Calculated properties

According to r2SCAN with a full core hole, an O atom (of a hydroxyl; neighbours Ga at 1.98 Å (which has 5 O), In at 2.03 Å (4 O); H at 0.990 Å; 0.99 Å from the defect) at interstitial H (charge +1; as a hydroxyl; nearest metals In at 2.4 Å, Ga at 2.4 Å, Ga at 2.5 Å, In at 2.6 Å and In at 3.8 Å) in a-InGaO (In:Ga = 1:1) (broadened by 1 eV, energy scale aligned to the experimental peak of ZnO) (remark: such values missed their lab check; a learned potential made the glass) has an O K-edge onset energy (σ = 0.25 Mb) of 532.42 eV, an O K-edge XAS intensity-weighted average energy (IWAE, 528–548 eV) of 539.77 eV, an O K-edge NEXAFS peak position (1st of 3) of 538.5 eV, an absorption peak position E_peak at the O K edge (peak 2 of 3) of 542.1 eV and an energy of the 3rd of 3 peaks in the O K-edge XAS spectrum of 544.6 eV.
At the LAK with a full core hole on r2SCAN geometries level, an O atom (neighbours Ga at 1.93 Å (which has 4 O), In at 2.16 Å (6 O), In at 2.18 Å (5 O), In at 2.41 Å (6 O)) in amorphous In-Ga-Zn oxide (In:Ga:Zn = 2:3:1) (defect-free, quenched sample 2, 1 eV broadening, energy scale calibrated to ZnO's measured peak) (remark: such values missed their lab check; a learned potential made the glass) shows an O K-edge onset energy (σ = 0.25 Mb) of 531.80 eV, an O K-edge XAS intensity-weighted average energy (IWAE, 528–548 eV) of 538.61 eV, an O K-edge NEXAFS peak position (1st of 2) of 533.6 eV and an absorption peak position E_peak at the O K edge (peak 2 of 2) of 538.2 eV.
At the r2SCAN with a full core hole level, an O atom (neighbours Ga at 1.84 Å (which has 5 O), Ga at 2.09 Å (6 O), In at 2.20 Å (5 O), Ga at 2.25 Å (4 O); 2.43 Å from the defect) at an O vacancy (charge 0; the missing O was bonded to 3 Ga; nearest metals Ga at 1.5 Å, Ga at 1.7 Å, Ga at 2.3 Å, Ga at 3.1 Å and Zn at 3.1 Å) in amorphous phase of In-Ga-Zn-O with 1:4:1 cation stoichiometry (broadened by 1 eV, energy scale aligned to the experimental peak of ZnO) (remark: such values missed their lab check; a learned potential made the glass) shows an O K-edge onset energy (σ = 0.25 Mb) of 531.82 eV, an O K-edge XAS intensity-weighted average energy (IWAE, 528–548 eV) of 538.73 eV, an O K-edge NEXAFS peak position (1st of 4) of 533.4 eV, an absorption peak position E_peak at the O K edge (peak 2 of 4) of 535.4 eV, an energy of the 3rd of 4 peaks in the O K-edge XAS spectrum of 539.6 eV and an O K-edge XANES peak energy (peak 4 of 4) of 545.3 eV.
At the r2SCAN with a full core hole level, an O atom (neighbours Zn at 1.88 Å (which has 3 O), Ga at 1.90 Å (4 O), Zn at 1.99 Å (4 O), In at 2.21 Å (6 O)) in low-density a-InGaZnO₄ model with ρ = 5.53 g·cm⁻³ (undefected host, quenched structure no. 5, broadening width 1 eV, energies corrected to reproduce the experimental peak in ZnO) (remark: such values missed their lab check; a learned potential made the glass) shows an O K-edge onset energy (σ = 0.25 Mb) of 532.58 eV, an O K-edge XAS intensity-weighted average energy (IWAE, 528–548 eV) of 538.76 eV, an O K-edge NEXAFS peak position (1st of 4) of 535.2 eV, an absorption peak position E_peak at the O K edge (peak 2 of 4) of 538.2 eV, an energy of the 3rd of 4 peaks in the O K-edge XAS spectrum of 540.9 eV and an O K-edge XANES peak energy (peak 4 of 4) of 545.9 eV.
At the LAK with a full core hole on r2SCAN geometries level, an O atom (neighbours Ga at 1.86 Å (which has 4 O), Ga at 1.87 Å (4 O), Zn at 1.98 Å (4 O); 2.4 Å from the defect) at an O vacancy (charge +2; the missing O was bonded to 2 Ga and 1 Zn; nearest metals Zn at 1.7 Å, Ga at 2.2 Å, Ga at 2.6 Å, Ga at 3.1 Å and Zn at 3.1 Å) in a-GaZnO (Ga:Zn = 2:1) (broadened by 1 eV, energy scale aligned to the experimental peak of ZnO) (remark: such values missed their lab check; a learned potential made the glass; includes a lasting rearrangement of the glass) shows an O K-edge onset energy (σ = 0.25 Mb) of 532.83 eV, an O K-edge XAS intensity-weighted average energy (IWAE, 528–548 eV) of 538.34 eV, an O K-edge NEXAFS peak position (1st of 2) of 534.8 eV and an absorption peak position E_peak at the O K edge (peak 2 of 2) of 540.7 eV.
According to LAK with a full core hole on r2SCAN geometries, an O atom (of a hydroxyl; neighbours In at 2.09 Å (which has 5 O), In at 2.19 Å (6 O); H at 0.985 Å; 0.98 Å from the defect) at interstitial H (charge +1; as a hydroxyl; nearest metals In at 2.5 Å, In at 2.7 Å, In at 2.7 Å, In at 2.9 Å and Ga at 2.9 Å) in amorphous phase of In-Ga-Zn-O with 3:2:1 cation stoichiometry (broadened by 1 eV, energy scale aligned to the experimental peak of ZnO) (remark: such values missed their lab check; a learned potential made the glass) has an O K-edge onset energy (σ = 0.25 Mb) of 533.51 eV, an O K-edge XAS intensity-weighted average energy (IWAE, 528–548 eV) of 539.26 eV, an O K-edge NEXAFS peak position (1st of 3) of 537.0 eV, an absorption peak position E_peak at the O K edge (peak 2 of 3) of 539.0 eV and an energy of the 3rd of 3 peaks in the O K-edge XAS spectrum of 545.7 eV.
According to r2SCAN with half a core hole, an O atom (neighbours Zn at 1.89 Å (which has 4 O), Zn at 2.02 Å (4 O), Zn at 2.07 Å (4 O), Zn at 2.16 Å (4 O)) in a-GaZnO (Ga:Zn = 1:2) (no defects, quench no. 7, restructured to lower energy, spectral broadening 1 eV, energy calibration based on the experimental peak position of ZnO) (remark: such values missed their lab check; a learned potential made the glass) has an O K-edge onset energy (σ = 0.25 Mb) of 531.54 eV, an O K-edge XAS intensity-weighted average energy (IWAE, 528–548 eV) of 538.69 eV, an O K-edge NEXAFS peak position (1st of 4) of 534.0 eV, an absorption peak position E_peak at the O K edge (peak 2 of 4) of 537.0 eV, an energy of the 3rd of 4 peaks in the O K-edge XAS spectrum of 541.4 eV and an O K-edge XANES peak energy (peak 4 of 4) of 545.1 eV.
At the r2SCAN with half a core hole level, the O atom (of those within 4 Å) whose 1s level changes most at an O vacancy (charge +2) in amorphous phase of In-Ga-Zn-O with 2:1:2 cation stoichiometry (remark: such values missed their lab check; a learned potential made the glass; some sites include a lasting rearrangement of the glass) shows an O K-edge absorption onset averaged over the 3 sites bonded to 2 In and 2 Zn (0.25 Mb threshold, 1 eV broadening, calibrated to the measured ZnO peak) of 531.22 eV, an O K-edge absorption onset averaged over the 3 sites bonded to 3 In and 1 Zn (0.25 Mb threshold, 1 eV broadening, calibrated to the measured ZnO peak) of 531.50 eV, a photon energy at which the O K-edge absorption cross-section rises to 0.25 Mb (mean of the 4 sites where the absorber is bonded to 1 In, 1 Ga and 1 Zn, 1 eV broadening, calibrated on the experimental ZnO peak) of 531.47 eV, a centre of gravity of the oxygen K-edge absorption spectrum over 528–548 eV, with 1 eV broadening and calibration to the measured peak of ZnO, averaged across 31 sites of 538.62 eV, an O K-edge absorption centroid (528–548 eV, 1 eV broadening, calibrated to the measured ZnO peak, minimum over 31 sites) of 538.17 eV and a max E_centroid across 31 sites for O K-edge XAS (528–548 eV, 1 eV broadening, calibrated on the measured ZnO peak) of 539.30 eV.
According to r2SCAN with half a core hole, an O atom (neighbours Ga at 1.96 Å (which has 4 O), Ga at 1.98 Å (4 O), Zn at 1.98 Å (4 O), Zn at 2.24 Å (4 O); 2.81 Å from the defect) at an O vacancy (charge +2; the missing O was bonded to 2 Ga and 2 Zn; nearest metals Zn at 2.1 Å, Ga at 2.5 Å, Zn at 2.5 Å, Ga at 3.3 Å and Ga at 3.3 Å) in amorphous phase of In-Ga-Zn-O with 1:3:6 cation stoichiometry (broadened by 1 eV, energy scale aligned to the experimental peak of ZnO) (remark: such values missed their lab check; a learned potential made the glass; includes a lasting rearrangement of the glass) has an O K-edge onset energy (σ = 0.25 Mb) of 532.35 eV, an O K-edge XAS intensity-weighted average energy (IWAE, 528–548 eV) of 538.79 eV, an O K-edge NEXAFS peak position (1st of 3) of 534.7 eV, an absorption peak position E_peak at the O K edge (peak 2 of 3) of 537.8 eV and an energy of the 3rd of 3 peaks in the O K-edge XAS spectrum of 545.1 eV.
According to LAK with a full core hole on r2SCAN geometries, an O atom (neighbours In at 2.15 Å (which has 5 O), In at 2.16 Å (5 O), In at 2.27 Å (4 O), In at 2.33 Å (6 O); 2.94 Å from the defect) at an O vacancy (charge 0; the missing O was bonded to 3 In; nearest metals In at 1.9 Å, In at 2.0 Å, In at 2.3 Å, In at 2.5 Å and In at 3.4 Å) in amorphous In₂O₃ (broadened by 1 eV, energy scale aligned to the experimental peak of ZnO) (remark: such values missed their lab check; a learned potential made the glass; it may ionize in a larger cell; includes a lasting rearrangement of the glass) has an O K-edge onset energy (σ = 0.25 Mb) of 531.26 eV, an O K-edge XAS intensity-weighted average energy (IWAE, 528–548 eV) of 537.97 eV, an O K-edge NEXAFS peak position (1st of 3) of 533.1 eV, an absorption peak position E_peak at the O K edge (peak 2 of 3) of 535.7 eV and an energy of the 3rd of 3 peaks in the O K-edge XAS spectrum of 538.5 eV.
According to LAK with a full core hole on r2SCAN geometries, an O atom (neighbours Ga at 1.88 Å (which has 4 O), Zn at 1.97 Å (4 O), Zn at 1.99 Å (4 O), Zn at 2.13 Å (5 O)) in amorphous In-Ga-Zn oxide (In:Ga:Zn = 1:1:2) (defect-free, quenched sample 8, 1 eV broadening, energy scale calibrated to ZnO's measured peak) (remark: such values missed their lab check; a learned potential made the glass) has an O K-edge onset energy (σ = 0.25 Mb) of 532.54 eV, an O K-edge XAS intensity-weighted average energy (IWAE, 528–548 eV) of 538.66 eV, an O K-edge NEXAFS peak position (1st of 3) of 534.6 eV, an absorption peak position E_peak at the O K edge (peak 2 of 3) of 537.8 eV and an energy of the 3rd of 3 peaks in the O K-edge XAS spectrum of 542.7 eV.
At the r2SCAN with half a core hole level, an O atom (neighbours Ga at 1.87 Å (which has 4 O), Ga at 1.91 Å (4 O), Ga at 1.92 Å (3 O); 3.22 Å from the defect) at an O vacancy (charge 0; the missing O was bonded to 3 Ga; nearest metals Ga at 1.4 Å, Ga at 1.7 Å, Ga at 2.5 Å, Ga at 3.3 Å and Ga at 3.4 Å) in amorphous Ga₂O₃ (broadened by 1 eV, energy scale aligned to the experimental peak of ZnO) (remark: such values missed their lab check; a learned potential made the glass) shows an O K-edge onset energy (σ = 0.25 Mb) of 532.36 eV, an O K-edge XAS intensity-weighted average energy (IWAE, 528–548 eV) of 539.29 eV, an O K-edge NEXAFS peak position (1st of 3) of 535.6 eV, an absorption peak position E_peak at the O K edge (peak 2 of 3) of 538.3 eV and an energy of the 3rd of 3 peaks in the O K-edge XAS spectrum of 546.0 eV.
According to r2SCAN with half a core hole, an O atom (neighbours Ga at 1.79 Å (which has 4 O), In at 2.02 Å (5 O), In at 2.12 Å (6 O)) in a-InGaO (In:Ga = 1:2) (undefected host, quenched structure no. 3, broadening width 1 eV, energies corrected to reproduce the experimental peak in ZnO) (remark: such values missed their lab check; a learned potential made the glass) has an O K-edge onset energy (σ = 0.25 Mb) of 532.22 eV, an O K-edge XAS intensity-weighted average energy (IWAE, 528–548 eV) of 539.08 eV, an O K-edge NEXAFS peak position (1st of 3) of 534.1 eV, an absorption peak position E_peak at the O K edge (peak 2 of 3) of 535.9 eV and an energy of the 3rd of 3 peaks in the O K-edge XAS spectrum of 539.5 eV.
According to r2SCAN with a full core hole, an O atom (neighbours In at 2.11 Å (which has 5 O), In at 2.13 Å (6 O), In at 2.30 Å (5 O), In at 2.38 Å (6 O); 1.7 Å from the defect) at an O vacancy (charge +2; the missing O was bonded to 3 In; nearest metals In at 2.0 Å, In at 2.3 Å, In at 2.7 Å, In at 3.2 Å and In at 3.3 Å) in a-InZnO (In:Zn = 5:1) (broadened by 1 eV, energy scale aligned to the experimental peak of ZnO) (remark: such values missed their lab check; a learned potential made the glass) has an O K-edge onset energy (σ = 0.25 Mb) of 531.42 eV, an O K-edge XAS intensity-weighted average energy (IWAE, 528–548 eV) of 538.02 eV, an O K-edge NEXAFS peak position (1st of 4) of 533.0 eV, an absorption peak position E_peak at the O K edge (peak 2 of 4) of 537.7 eV, an energy of the 3rd of 4 peaks in the O K-edge XAS spectrum of 540.4 eV and an O K-edge XANES peak energy (peak 4 of 4) of 545.6 eV.
According to LAK with a full core hole on r2SCAN geometries, an O atom (neighbours Ga at 1.91 Å (which has 4 O), Zn at 2.05 Å (4 O), In at 2.27 Å (5 O), In at 2.32 Å (5 O); 2.73 Å from the defect) at an O vacancy (charge 0; the missing O was bonded to 3 In; nearest metals In at 1.7 Å, In at 1.9 Å, In at 2.0 Å, In at 3.6 Å and Zn at 3.7 Å) in amorphous phase of In-Ga-Zn-O with 3:1:1 cation stoichiometry (broadened by 1 eV, energy scale aligned to the experimental peak of ZnO) (remark: such values missed their lab check; a learned potential made the glass) has an O K-edge onset energy (σ = 0.25 Mb) of 531.18 eV, an O K-edge XAS intensity-weighted average energy (IWAE, 528–548 eV) of 538.28 eV, an O K-edge NEXAFS peak position (1st of 2) of 534.0 eV and an absorption peak position E_peak at the O K edge (peak 2 of 2) of 537.9 eV.
According to r2SCAN with a full core hole, an O atom (neighbours In at 2.11 Å (which has 5 O), In at 2.20 Å (6 O), In at 2.24 Å (6 O), In at 2.27 Å (6 O)) in amorphous phase of In-Ga-Zn-O with 10:1:1 cation stoichiometry (undefected host, quenched structure no. 5, broadening width 1 eV, energies corrected to reproduce the experimental peak in ZnO) (remark: such values missed their lab check; a learned potential made the glass) has an O K-edge onset energy (σ = 0.25 Mb) of 531.73 eV, an O K-edge XAS intensity-weighted average energy (IWAE, 528–548 eV) of 538.25 eV, an O K-edge NEXAFS peak position (1st of 3) of 533.3 eV, an absorption peak position E_peak at the O K edge (peak 2 of 3) of 535.2 eV and an energy of the 3rd of 3 peaks in the O K-edge XAS spectrum of 537.0 eV.
According to r2SCAN with half a core hole, an O atom (neighbours Zn at 1.89 Å (which has 4 O), In at 2.06 Å (4 O), In at 2.30 Å (6 O), Zn at 2.43 Å (5 O)) in a-InZnO (In:Zn = 1:3) (undefected host, quenched structure no. 7, broadening width 1 eV, energies corrected to reproduce the experimental peak in ZnO) (remark: such values missed their lab check; a learned potential made the glass) has an O K-edge onset energy (σ = 0.25 Mb) of 530.70 eV, an O K-edge XAS intensity-weighted average energy (IWAE, 528–548 eV) of 538.14 eV, an O K-edge NEXAFS peak position (1st of 4) of 533.3 eV, an absorption peak position E_peak at the O K edge (peak 2 of 4) of 536.4 eV, an energy of the 3rd of 4 peaks in the O K-edge XAS spectrum of 540.5 eV and an O K-edge XANES peak energy (peak 4 of 4) of 542.9 eV.
According to r2SCAN with half a core hole, an O atom (neighbours Ga at 1.82 Å (which has 4 O), Ga at 1.93 Å (5 O), Zn at 2.01 Å (4 O); 1.91 Å from the defect) at an O vacancy (charge +2; the missing O was bonded to 2 Ga and 1 Zn; nearest metals Zn at 2.1 Å, Ga at 2.1 Å, Ga at 2.5 Å, Ga at 3.1 Å and Ga at 3.7 Å) in amorphous Ga-Zn oxide (Ga:Zn = 1:1) (1 eV broadening, energy scale calibrated to ZnO's measured peak) (remark: such values missed their lab check; a learned potential made the glass; includes a lasting rearrangement of the glass) has an O K-edge onset energy (σ = 0.25 Mb) of 532.26 eV, an O K-edge XAS intensity-weighted average energy (IWAE, 528–548 eV) of 538.96 eV, an O K-edge NEXAFS peak position (1st of 3) of 536.4 eV, an absorption peak position E_peak at the O K edge (peak 2 of 3) of 539.6 eV and an energy of the 3rd of 3 peaks in the O K-edge XAS spectrum of 541.9 eV.
At the LAK with a full core hole on r2SCAN geometries level, an O atom (neighbours Ga at 1.82 Å (which has 4 O), Ga at 1.91 Å (5 O), Ga at 2.01 Å (6 O)) in amorphous Ga-Zn oxide (Ga:Zn = 5:1) (defect-free, quenched sample 7, 1 eV broadening, energy scale calibrated to ZnO's measured peak) (remark: such values missed their lab check; a learned potential made the glass) shows an O K-edge onset energy (σ = 0.25 Mb) of 532.91 eV, an O K-edge XAS intensity-weighted average energy (IWAE, 528–548 eV) of 539.03 eV, an O K-edge NEXAFS peak position (1st of 2) of 534.9 eV and an absorption peak position E_peak at the O K edge (peak 2 of 2) of 538.9 eV.
At the r2SCAN with a full core hole level, an O atom (neighbours Zn at 2.00 Å (which has 4 O), Zn at 2.09 Å (4 O), In at 2.11 Å (5 O), In at 2.20 Å (6 O)) in amorphous In-Ga-Zn oxide (In:Ga:Zn = 1:1:4) (defect-free, quenched sample 6, 1 eV broadening, energy scale calibrated to ZnO's measured peak) (remark: such values missed their lab check; a learned potential made the glass) shows an O K-edge onset energy (σ = 0.25 Mb) of 531.84 eV, an O K-edge XAS intensity-weighted average energy (IWAE, 528–548 eV) of 538.36 eV, an O K-edge NEXAFS peak position (1st of 4) of 533.2 eV, an absorption peak position E_peak at the O K edge (peak 2 of 4) of 535.9 eV, an energy of the 3rd of 4 peaks in the O K-edge XAS spectrum of 540.5 eV and an O K-edge XANES peak energy (peak 4 of 4) of 542.8 eV.
According to LAK with a full core hole on r2SCAN geometries, an O atom (neighbours Ga at 1.86 Å (which has 4 O), In at 2.06 Å (6 O), In at 2.09 Å (6 O)) in a-InGaO (In:Ga = 2:1) (undefected host, quenched structure no. 7, broadening width 1 eV, energies corrected to reproduce the experimental peak in ZnO) (remark: such values missed their lab check; a learned potential made the glass) has an O K-edge onset energy (σ = 0.25 Mb) of 531.77 eV, an O K-edge XAS intensity-weighted average energy (IWAE, 528–548 eV) of 538.75 eV, an O K-edge NEXAFS peak position (1st of 3) of 533.1 eV, an absorption peak position E_peak at the O K edge (peak 2 of 3) of 537.8 eV and an energy of the 3rd of 3 peaks in the O K-edge XAS spectrum of 540.3 eV.
According to r2SCAN with half a core hole, an O atom (neighbours Ga at 1.85 Å (which has 4 O), Ga at 1.88 Å (4 O), Zn at 1.96 Å (4 O); 3.54 Å from the defect) at an O vacancy (charge 0; the missing O was bonded to 1 Ga and 3 Zn; nearest metals Zn at 1.2 Å, Ga at 1.4 Å, Zn at 3.0 Å, Zn at 3.2 Å and Ga at 3.2 Å) in amorphous In-Ga-Zn oxide (In:Ga:Zn = 1:3:2) (1 eV broadening, energy scale calibrated to ZnO's measured peak) (remark: such values missed their lab check; a learned potential made the glass; includes a lasting rearrangement of the glass) has an O K-edge onset energy (σ = 0.25 Mb) of 532.98 eV, an O K-edge XAS intensity-weighted average energy (IWAE, 528–548 eV) of 539.08 eV, an O K-edge NEXAFS peak position (1st of 4) of 536.1 eV, an absorption peak position E_peak at the O K edge (peak 2 of 4) of 538.8 eV, an energy of the 3rd of 4 peaks in the O K-edge XAS spectrum of 542.6 eV and an O K-edge XANES peak energy (peak 4 of 4) of 544.6 eV.
At the LAK with a full core hole on r2SCAN geometries level, an O atom (neighbours Zn at 2.00 Å (which has 4 O), Zn at 2.01 Å (4 O), Zn at 2.03 Å (4 O), Zn at 2.07 Å (4 O)) in amorphous Ga-Zn oxide (Ga:Zn = 1:5) (defect-free, quenched sample 1, 1 eV broadening, energy scale calibrated to ZnO's measured peak) (remark: such values missed their lab check; a learned potential made the glass) shows an O K-edge onset energy (σ = 0.25 Mb) of 531.50 eV, an O K-edge XAS intensity-weighted average energy (IWAE, 528–548 eV) of 538.41 eV, an O K-edge NEXAFS peak position (1st of 2) of 534.0 eV and an absorption peak position E_peak at the O K edge (peak 2 of 2) of 537.3 eV.
At the LAK with a full core hole on r2SCAN geometries level, an O atom (neighbours Zn at 1.89 Å (which has 3 O), Ga at 1.90 Å (5 O), In at 2.12 Å (6 O)) in amorphous In-Ga-Zn oxide (In:Ga:Zn = 2:1:3) (defect-free, quenched sample 7, 1 eV broadening, energy scale calibrated to ZnO's measured peak) (remark: such values missed their lab check; a learned potential made the glass) shows an O K-edge onset energy (σ = 0.25 Mb) of 531.64 eV, an O K-edge XAS intensity-weighted average energy (IWAE, 528–548 eV) of 538.44 eV, an O K-edge NEXAFS peak position (1st of 4) of 533.0 eV, an absorption peak position E_peak at the O K edge (peak 2 of 4) of 536.2 eV, an energy of the 3rd of 4 peaks in the O K-edge XAS spectrum of 538.3 eV and an O K-edge XANES peak energy (peak 4 of 4) of 546.8 eV.
According to LAK with a full core hole on r2SCAN geometries, an O atom (neighbours In at 2.14 Å (which has 5 O), In at 2.21 Å (5 O), In at 2.27 Å (5 O), In at 2.31 Å (6 O)) in a-InGaO (In:Ga = 3:1) (undefected host, quenched structure no. 6, broadening width 1 eV, energies corrected to reproduce the experimental peak in ZnO) (remark: such values missed their lab check; a learned potential made the glass) has an O K-edge onset energy (σ = 0.25 Mb) of 531.17 eV, an O K-edge XAS intensity-weighted average energy (IWAE, 528–548 eV) of 538.18 eV, an O K-edge NEXAFS peak position (1st of 2) of 532.8 eV and an absorption peak position E_peak at the O K edge (peak 2 of 2) of 537.3 eV.
At the r2SCAN with half a core hole level, an O atom (neighbours Zn at 1.90 Å (which has 4 O), Zn at 2.01 Å (5 O), In at 2.10 Å (5 O)) in a-InZnO (In:Zn = 1:2) (undefected host, quenched structure no. 1, broadening width 1 eV, energies corrected to reproduce the experimental peak in ZnO) (remark: such values missed their lab check; a learned potential made the glass) shows an O K-edge onset energy (σ = 0.25 Mb) of 531.08 eV, an O K-edge XAS intensity-weighted average energy (IWAE, 528–548 eV) of 538.85 eV, an O K-edge NEXAFS peak position (1st of 4) of 534.2 eV, an absorption peak position E_peak at the O K edge (peak 2 of 4) of 537.7 eV, an energy of the 3rd of 4 peaks in the O K-edge XAS spectrum of 539.9 eV and an O K-edge XANES peak energy (peak 4 of 4) of 544.7 eV.